DFT results

1. zirconium silicate (ZrSiO4) (space group I4_1/amd), Al_Si–N_O center, charge +3, spin 1/2, about C1 symmetry, nucleus: O with 1 Si at 1.63 Å and 2 Zr at 2.12 to 2.34 Å, 2.86 Å from the atom with the most spin: DD-PBE0 on HSE06 geometries isotropic ¹⁷O hyperfine constant A_iso -3.88 MHz, electron–nuclear dipolar coupling constant T for ¹⁷O (A∥ = A_iso + 2T) -1.82 MHz, nuclear quadrupole coupling constant of ¹⁷O -2.99 MHz, site spin magnetisation (Voronoi-cell integration) 0.010 electrons
2. monoclinic ZrO2 (space group P21/c), Ni on Zr's site, charge 0, spin 1, about C1 symmetry, nucleus: O with 3 Zr at 2.03 to 2.18 Å, 4.52 Å from the atom with the most spin: r2SCAN on HSE06 geometries (remark: a lower, rearranged state exists; in a test radical the isotropic part was over 25% off the all-electron value) isotropic ¹⁷O hyperfine constant A_iso -3.57 MHz, electron–nuclear dipolar coupling constant T for ¹⁷O (A∥ = A_iso + 2T) -3.40 MHz
3. cubic yttrium oxide (space group Ia-3), Ge_Y–O_i center, charge +2, spin 1/2, on the Y site with 6 O at a mean 2.28 Å, about C1 symmetry, nucleus: O with 1 O at 1.44 Å, 1 Ge at 1.92 Å and 2 Y at 2.54 to 2.68 Å, part of the defect, 2.58 Å from the atom with the most spin: PBEsol on HSE06 geometries isotropic ¹⁷O hyperfine constant A_iso -11.1 MHz, electron–nuclear dipolar coupling constant T for ¹⁷O (A∥ = A_iso + 2T) -22.6 MHz, nuclear quadrupole coupling constant of ¹⁷O -15.6 MHz, site spin magnetisation (Voronoi-cell integration) 0.128 electrons
4. hafnium oxide (HfO2) (space group Pca2_1), N_O–Ti_Hf center, charge 0, spin 1/2, on the O site with 3 Hf at a mean 2.10 Å, about C1 symmetry, nucleus: O with 3 Hf at 2.11 to 2.21 Å and 1 Ti at 2.28 Å, 2.68 Å from the atom with the most spin: DD-PBE0 on HSE06 geometries (remark: this charge is never the stable one; the electron may be partly the host's own) isotropic ¹⁷O hyperfine constant A_iso -18.2 MHz, electron–nuclear dipolar coupling constant T for ¹⁷O (A∥ = A_iso + 2T) -6.22 MHz, nuclear quadrupole coupling constant of ¹⁷O -2.11 MHz, site spin magnetisation (Voronoi-cell integration) 0.038 electrons
5. monoclinic gallium oxide, Al_Ga–Be_Ga center, charge +1, spin 1, on the Ga site with 4 O at a mean 1.84 Å and the Ga site with 6 O at a mean 2.00 Å, about C1 symmetry, nucleus: O with 1 Be at 1.73 Å and 2 Ga at 1.93 to 2.13 Å, 2.67 Å from the atom with the most spin: DD-PBE0 on HSE06 geometries isotropic ¹⁷O hyperfine constant A_iso -33.7 MHz, electron–nuclear dipolar coupling constant T for ¹⁷O (A∥ = A_iso + 2T) -58.8 MHz, nuclear quadrupole coupling constant of ¹⁷O -10.4 MHz, site spin magnetisation (Voronoi-cell integration) 0.757 electrons
6. magnesium oxide (MgO), Ga_Mg–N_O center, charge +1, spin 1/2, about C2v symmetry, nucleus: O with 6 Mg at 2.08 to 2.11 Å, 3.04 Å from the atom with the most spin, mean of 4 alike: r2SCAN on HSE06 geometries (remark: in a test radical the isotropic part was over 25% off the all-electron value) isotropic ¹⁷O hyperfine constant A_iso -0.62 MHz, electron–nuclear dipolar coupling constant T for ¹⁷O (A∥ = A_iso + 2T) -1.65 MHz
7. antiferrodistortive strontium titanate, Mg_Ti–H_i center, charge 0, spin 1/2, about C1 symmetry, nucleus: O with 2 Ti at 1.92 to 2.05 Å and 2 Sr at 2.66 to 2.69 Å, 2.55 Å from the atom with the most spin: DD-PBE0 on HSE06 geometries (remark: this charge is never the stable one; some of the distortion may be the host's own) isotropic ¹⁷O hyperfine constant A_iso -18.5 MHz, electron–nuclear dipolar coupling constant T for ¹⁷O (A∥ = A_iso + 2T) -25.5 MHz, nuclear quadrupole coupling constant of ¹⁷O -2.70 MHz, site spin magnetisation (Voronoi-cell integration) 0.156 electrons
8. hexagonal La2O3 (space group P-3m1), Zn on La's site, charge +2, spin 3/2, about C3v symmetry, nucleus: O with 1 Zn at 2.00 Å and 3 La at 2.43 to 2.61 Å, 3.13 Å from the atom with the most spin, mean of 3 alike: DD-PBE0 on HSE06 geometries (remark: a lower, rearranged state exists; the ground state is unsure) isotropic ¹⁷O hyperfine constant A_iso -2.19 MHz, electron–nuclear dipolar coupling constant T for ¹⁷O (A∥ = A_iso + 2T) -2.12 MHz, nuclear quadrupole coupling constant of ¹⁷O -2.74 MHz, site spin magnetisation (Voronoi-cell integration) 0.061 electrons
9. HfSiO4 (space group I41/amd), Al on Si's site next to Si on Hf's site, charge -2, spin 1/2, about C1 symmetry, nucleus: O with 1 Si at 1.67 Å, 1 Al at 1.75 Å and 1 Hf at 2.22 Å, 1.67 Å from the atom with the most spin: HSE06 isotropic ¹⁷O hyperfine constant A_iso -56.6 MHz, electron–nuclear dipolar coupling constant T for ¹⁷O (A∥ = A_iso + 2T) -8.69 MHz, nuclear quadrupole coupling constant of ¹⁷O -3.64 MHz, EFG asymmetry (V_xx − V_yy)/V_zz 0.80, site spin magnetisation (Voronoi-cell integration) 0.051 electrons, s-orbital spin population in the atom's PAW sphere 0.006 electrons
10. rutile germanium dioxide, W_Ge defect, charge +1, spin 1/2, about D2h symmetry, nucleus: O with 2 Ge at 1.89 to 1.94 Å and 1 W at 1.94 Å, 1.94 Å from the atom with the most spin, mean of 4 alike: PBEsol on HSE06 geometries isotropic ¹⁷O hyperfine constant A_iso 1.86 MHz, electron–nuclear dipolar coupling constant T for ¹⁷O (A∥ = A_iso + 2T) -2.47 MHz, nuclear quadrupole coupling constant of ¹⁷O 3.79 MHz, site spin magnetisation (Voronoi-cell integration) 0.034 electrons
11. HfZrO4 (space group Pc), Sr on Hf's site next to Y on Hf's site, polar orthorhombic phase, Hf and Zr in alternate (001) planes, charge 0, spin 1/2, about C1 symmetry, nucleus: O with 2 Zr at 2.07 to 2.26 Å, 1 Hf at 2.15 Å and 1 O at 2.30 Å, 2.3 Å from the atom with the most spin: PBEsol on HSE06 geometries (remark: a lower, rearranged state exists) isotropic ¹⁷O hyperfine constant A_iso -28.4 MHz, electron–nuclear dipolar coupling constant T for ¹⁷O (A∥ = A_iso + 2T) -44.5 MHz, nuclear quadrupole coupling constant of ¹⁷O -3.98 MHz, site spin magnetisation (Voronoi-cell integration) 0.286 electrons
12. InGaZnO4 (space group P2/m), Sn on Ga's site next to Zn on Ga's site, Ga and Zn ordered in rows, charge +1, spin 1/2, about C1 symmetry, nucleus: O with 2 Ga at 1.90 to 2.15 Å and 2 Zn at 1.97 to 2.02 Å, 2.65 Å from the atom with the most spin: PBEsol on HSE06 geometries isotropic ¹⁷O hyperfine constant A_iso -2.63 MHz, electron–nuclear dipolar coupling constant T for ¹⁷O (A∥ = A_iso + 2T) -6.96 MHz, nuclear quadrupole coupling constant of ¹⁷O -2.35 MHz, site spin magnetisation (Voronoi-cell integration) 0.041 electrons
13. anatase titanium dioxide, Mn_Ti defect, charge +1, spin 2, about Cs symmetry, nucleus: O with 3 Ti at 1.92 to 2.00 Å, 4.27 Å from the atom with the most spin, mean of 2 alike: HSE06 (remark: a lower, rearranged state exists; a state with opposed spins is lower; the ground state is unsure) isotropic ¹⁷O hyperfine constant A_iso -2.04 MHz, electron–nuclear dipolar coupling constant T for ¹⁷O (A∥ = A_iso + 2T) -1.63 MHz, nuclear quadrupole coupling constant of ¹⁷O -1.17 MHz, EFG asymmetry (V_xx − V_yy)/V_zz 0.81, site spin magnetisation (Voronoi-cell integration) 0.034 electrons, s-orbital spin population in the atom's PAW sphere 0.001 electrons
14. alpha-alumina (space group R-3c), Ir_Al defect, charge +2, spin 1, about C1 symmetry, nucleus: O with 3 Al at 1.88 to 2.04 Å and 1 Ir at 1.93 Å, 1.93 Å from the atom with the most spin: PBEsol on HSE06 geometries isotropic ¹⁷O hyperfine constant A_iso -3.29 MHz, electron–nuclear dipolar coupling constant T for ¹⁷O (A∥ = A_iso + 2T) -11.1 MHz, nuclear quadrupole coupling constant of ¹⁷O -4.52 MHz, site spin magnetisation (Voronoi-cell integration) 0.139 electrons
15. quartz (silica) (space group P3_221), S_O–Sn_Si center, charge +3, spin 1/2, about C1 symmetry, nucleus: O with 2 Si at 1.59 to 1.63 Å, 3.91 Å from the atom with the most spin: HSE06 isotropic ¹⁷O hyperfine constant A_iso -1.71 MHz, electron–nuclear dipolar coupling constant T for ¹⁷O (A∥ = A_iso + 2T) -0.80 MHz, nuclear quadrupole coupling constant of ¹⁷O -5.46 MHz, EFG asymmetry (V_xx − V_yy)/V_zz 0.18, site spin magnetisation (Voronoi-cell integration) 0.004 electrons, p contribution to the site's PAW-sphere spin magnetisation 0.003 electrons